Calculated properties

Crystal	System	Functional	Remark	Atoms-in-molecules (AIM) Bader charge of Al [e]	sum of the Bader charges of the ligands [e]	Displacement of the Al atom away from the surface [Å]	d$_{min}$(Al–surface) [Å]	Number of unbroken bonds between the Al atom and the surface
α-AlF3(01-12) at its sixfold site	top Al atom (originally bonded to 6 F) carrying 2 CH3COO (the surface has 2 F fewer), 1.92 nm² cell	r2SCAN+rVV10	a state may be metastable	2.65	-1.66	-0.07	1.79	4